Calculated properties

chalcopyrite MgSiAs₂(001), terminated by a half-occupied layer of As over MgSi, from the bulk band edges by hybrid DFT (HSE06) -> CBM depth below vacuum 3.93 eV
cubic Bi₁₃O₂₀(100) (No. 197), terminated by 2 O over Bi₂O₂, from the bulk band edges by DFT (r2SCAN) -> CBM depth below vacuum 4.20 eV
BiCrO3 (Pnma), (001) surface, ending in 2 O over O, from the bulk band edges by r2SCAN+U -> CBM depth below vacuum 2.17 eV
rhombohedral CaBi₂PdO₆(011̄2) (No. 146), terminated by 2 O over Ca, from the bulk band edges by hybrid DFT (HSE06) -> CBM depth below vacuum 2.31 eV